DFT results

Crystal	Space group	System	Theory	Remark	Result
HF/m-HfO2(-111) at a coverage of 1.5 HF per nm², starting from the clean surface	-	1.31 nm² cell	r2SCAN+rVV10	from a provisional projection	mean H-O ICOHP (added H bonded to 1 O) -9.29 eV; mean H-O bond order ICOBI (added H bonded to 1 O) 0.78
GeH4 + SiH3N(CH3)2 → GeH3N(CH3)2 + SiH4 (gas-phase ligand exchange)	-	-	ωB97X-D3(BJ)	-	Ge-H distance (reacting bond in the first reactant) 1.53 Å; Ge-H Mayer bond order (reacting bond in the first reactant) 0.96; Hirshfeld charge on the Ge in the first reactant 0.24 e; Si-N distance (reacting bond in the second reactant) 1.72 Å; Si-N Mayer bond order (reacting bond in the second reactant) 1.11; Hirshfeld charge on the Si in the second reactant 0.34 e
decomposition of adsorbed Al(CH3)2Br to adsorbed Al(CH3)Br and adsorbed CH3 on the Mo(111) surface	-	-	RPBE//rev-vdW-DF2	this method puts whole depositions too far uphill	reaction energy (each species adsorbed separately) 0.08 eV
NiSi2	#225	V_Ni center	r2SCAN + dilute-defect thermodynamics	not checked against measurements; the real crystal may never be dilute in its defects	effective formation energy at low temperature (stoichiometric crystal) 0.62 eV
TiAl	P4/mmm	interstitial P, under 1 bar of P2, if no compound forms	DFT-r2SCAN	not checked against measurements; run without spin, though r2SCAN would give the crystal moments	log10 of the solubility in P atoms per host atom (100 °C) -5.5; log10 of the solubility in P atoms per host atom (400 °C) -5.5; log10 of the solubility in P atoms per host atom (800 °C) -5.4
amorphous In-Ga oxide (In:Ga = 1:5)	-	Ga atom (bonded to 4 O; 3.47 Å from the defect) at an O vacancy holding one H (charge +1; as H on metal; the missing O was bonded to 3 Ga; nearest metals Ga at 1.8 Å, Ga at 1.8 Å, Ga at 2.2 Å, Ga at 3.5 Å and Ga at 3.9 Å)	HSE06 on r2SCAN geometries	such values missed their lab check; a learned potential made the glass; the sign means little, as η is near 1	quadrupole coupling C_Q of ⁷¹Ga -19.8 MHz
gaseous GeMeF3⁻	-	doublet, anion of: trifluoro(methyl)germane	ωB97X-D3(BJ)	-	lowest Hirshfeld spin population on one F atom 0.03; highest Hirshfeld spin population on one F atom 0.12
nitrogen incorporated in place of oxygen in a low-density amorphous InGaZnO4 network (mass density 5.24 g/cm³)	-	at an O site originally bonded to Ga at 1.81 Å, Ga at 1.85 Å, Zn at 2.01 Å	HISS	a learned potential made the glass; not checked against measurements, and a related check on crystals missed; a single hole may be bound too weakly; one site in one model; may include the glass's own relaxation; includes a lasting rearrangement of the glass	effective correlation energy U 1.06 eV
gas-phase ion-pair formation e⁻ + Sn(tBu)(NMe2)3 → Sn(NMe2)3⁻ + tBu⁺ + e⁻	-	-	B2GP-PLYP-D3(BJ)//ωB97X-D3(BJ)	not checked against measurements	thermochemical threshold energy at 0 K 6.74 eV
β-Si3N4(0001) with 6.0 NH2 and 6.0 NH per nm², after replacing 4.0 NH2 per nm² by Cl	-	1.50 nm² cell	r2SCAN+rVV10	-	highest occupied level of the slab's upper half (relative to vacuum) -5.83 eV; lowest unoccupied level of the slab's upper half (relative to vacuum) -0.78 eV
a free-standing (001) film of 6 cation layers cut from polar orthorhombic (Pca21) HfO2	-	polar axis c, 1×2 cell, with 2 × (OH⁻ added on the positive face and H⁺ added on the negative face), doped with 1 Y for Hf and 1 interstitial H per 52 Å² cell, dopants in the outermost cation layer at the polarization's negative face	PBEsol on r2SCAN+rVV10 geometries	not checked against measurements; sensitive to the arrangement of H	change on doping in the vacuum-level step (polarization's positive face minus polarization's negative face) 0.16 eV
fluorine substituting for oxygen in amorphous indium gallium zinc oxide (In:Ga:Zn = 1:3:6)	-	at an O site originally bonded to Ga at 1.82 Å, Zn at 1.87 Å, Zn at 1.94 Å	DD-PBE0	a learned potential made the glass; not checked against measurements; one site in one model	transition level below conduction band (+1/-1) -0.22 eV
Al-doped rutile TiO2 with 2 Al replacing Ti and 1 O vacancy per 16 formula units	-	lowest arrangement found, (110) film at -1% biaxial strain, space group Fmm2, the ideal rutile cell's axes a ≤ b, single domain at 0 K and fixed strain	DFT-PBEsol	the same calculation in r2SCAN+rVV10 missed its lab check; the rutile cell can't hold a distortion that may lower it; functionals disagree on how polar it is; for one orientation of the dopants; seems to include a switch that may be irreversible; the cell is polar, so this may be a frozen ferroelectric's response; undoped rutile TiO2 comes out much too soft	permittivity between fields of ±1 MV/cm (normal to the film) 163; polarization induced by 1 MV/cm (normal to the film, in the stiffer sense) 5.03 μC/cm²; energy density stored at 1 MV/cm (normal to the film, in the stiffer sense) 2.28 J/cm³
Si	-	vanadium on a lattice site, in its lowest form at each charge	DFT-HSE06	the spin is unsure	transition level above valence band (0/-1) 0.22 eV; pressure coefficient of the transition level's height above the valence band (0/-1) 6 meV/GPa; pressure coefficient of the transition level's depth below the conduction band (0/-1) -23 meV/GPa
SrIrP	#198	r2SCAN structure	LAK	-	mean Fermi velocity 5.19 ×10⁵ m/s
pristine Cu(111) compared to a-Al2O3 with a surface OH density of 7.2 per nm²	-	initial uptake of bis(cyclopentadienyl)dimethylhafnium with no inhibitor, precursor at 10 Pa	transition-state theory on rev-vdW-DF2//r2SCAN+rVV10 (no better than guessing on published processes)	this method missed its lab check on sticking probabilities; first steps on ideal surfaces, not a film's selectivity; one patch of a glass that a learned potential made; the limits are for a further step that takes 1 s or no time; the slab has a lower form; this approach missed its lab check on selectivity; uptake on Cu(111) may be too high	lower limit of log10 of the uptake rate on Cu(111) over that on Al2O3 (150 °C) -12.6; lower limit of log10 of the uptake rate on Cu(111) over that on Al2O3 (250 °C) -10.5; lower limit of log10 of the uptake rate on Cu(111) over that on Al2O3 (350 °C) -8.7; upper limit of log10 of the uptake rate on Cu(111) over that on Al2O3 (150 °C) -7.0; upper limit of log10 of the uptake rate on Cu(111) over that on Al2O3 (250 °C) -5.7; upper limit of log10 of the uptake rate on Cu(111) over that on Al2O3 (350 °C) -4.6